Calculated properties

When ordered Cd0.4Hg0.6S0.6Se0.4 in Imm2 (+1.2% isotropic strain within the (001) plane) is calculated with HSE06, the calculated band gap is 0.72 eV.

We ran HSE06+D3(BJ) on HfZrS4 in P-3m1 (2 + 2 superlattice) and found that its calculated band gap is 1.67 eV.

We ran LDA on Nb2PtAl3 in P6_3/mmc (with the lattice vectors of Nb2NiAl3) and found that its calculated band gap is 0.00 eV.

When Ba3As2P4N8O6 in P-1 (under uniaxial strain of +1.2% in the [001] direction) is calculated with r²SCANh, the calculated band gap is 5.18 eV.